[HSE06 (partly with r2SCAN force constants) + T-matrix and Boltzmann transport] wurtzite ZnO (space group P63mc), interstitial Fe, charge +3, 5 unpaired electrons, no free-carrier scattering, 1e20 defects/cm³ (remark: the same calculation in r2SCAN missed its lab check on dopants that give free carriers; the defect's scattering is probably a little low; leaves out scattering by the defect's spin or reorientation): mean phonon-defect scattering rate from the force-constant change alone (1.5 THz) = 70 ns⁻¹, mean phonon-defect scattering rate from the force-constant change alone (2 THz) = 150 ns⁻¹, mean phonon-defect scattering rate from the force-constant change alone (3 THz) = 120 ns⁻¹, mean phonon-defect scattering rate from the force-constant change alone (4 THz) = 150 ns⁻¹
[PBEsol on HSE06 geometries] beta-Ga₂O₃ (space group C2/m), Zr–Be defect pair (ZrGa–BeGa), charge +1, spin 1/2, on the Ga site with 4 O at a mean 1.84 Å and the Ga site with 6 O at a mean 2.00 Å, about C1 symmetry, nucleus: Ga with 4 O at 1.83 to 1.88 Å, 3.35 Å from the atom with the most spin (remark: the isotropic part lacks core polarization): isotropic ⁶⁹Ga hyperfine coupling a = -11.4 MHz, axial ⁶⁹Ga hyperfine coupling b (A∥ = a + 2b) = 0.28 MHz
[PBEsol on HSE06 geometries] alpha-Al₂O₃ (space group R3̄c), O–Ge defect pair (Oᵢ–Ge_Al), charge 0, spin 1/2, about C1 symmetry, nucleus: Ge with 6 O at 1.83 to 2.03 Å, part of the defect, 2.77 Å from the atom with the most spin (remark: this charge is never the stable one; the isotropic part lacks core polarization): isotropic ⁷³Ge hyperfine coupling a = 8.59 MHz, axial ⁷³Ge hyperfine coupling b (A∥ = a + 2b) = 0.18 MHz
[r2SCAN+rVV10] substrate-free HfO₂ film 5 cation layers thick, cut parallel to the (101) plane of the tetragonal P42/nmc crystal, indexed to lattice parameters 3.6, 3.6 and 5.2 Å, peroxo groups on both faces, from 1 added O per 45 Å² cell on each (remark: not checked against measurements; the bare film is only metastable): energy change from the bare film (per O added as a peroxide, taking up O2, negative if favorable) = -0.185 eV, change in ionisation energy from the bare film (from the bulk band edge, mean of both faces) = 0.60 eV
[binary-encounter-Bethe (BEB) theory on G0W0 levels//ωB97X-D3(BJ)] gaseous InH(OMe)2, name: hydridodimethoxoindium (remark: not checked against measurements): total electron-impact ionization cross section at 10 eV = 0.0124 Å², total electron-impact ionization cross section at 12 eV = 0.636 Å², total electron-impact ionization cross section at 15 eV = 1.91 Å², total electron-impact ionization cross section at 20 eV = 4.90 Å², total electron-impact ionization cross section at 30 eV = 9.28 Å², total electron-impact ionization cross section at 50 eV = 13.4 Å²
[HSE06//r2SCAN+rVV10] initially clean InP(110) after adsorption of 10.9 I atoms per nm², reaction HI(g) → I(surface) + 1/2 H2(g), 1.47 nm² surface cell (remark: r2SCAN+rVV10 missed its lab check on metals; a rebuilt layer, which a real surface needn't reach): mean reaction energy (from zero up to this coverage) = -0.65 eV
[LAK on r2SCAN geometries] amorphous In-Ga-Zn oxide (In:Ga:Zn = 1:2:1), Ga atom (bonded to 4 O; 2.46 Å from the defect) at an O vacancy holding two H (charge +2; as one H on metal and a hydroxyl; the missing O was bonded to 2 Ga and 1 Zn; nearest metals Ga at 1.6 Å, Zn at 2.7 Å, Ga at 2.8 Å, Ga at 2.8 Å and Ga at 3.1 Å) (remark: such values missed their lab check; a learned potential made the glass; the sign means little, as η is near 1): quadrupole coupling C_Q of ⁷¹Ga = -21.8 MHz
[dielectric-dependent r2SCAN hybrid on r2SCAN geometries] GaSb (space group F4̄3m), Sb-site P at the 30° Ga-core Shockley partial, Burgers vector 1/6⟨112⟩, line along ⟨110⟩, glide plane (111), core structure: glide set, with its core atoms paired along the line, one defect per 17.3 Å of line (remark: the same calculation in r2SCAN missed its lab check in Si; an electronic state is unsure): binding energy to the dislocation (positive if they attract, charge 0) = 0.20 eV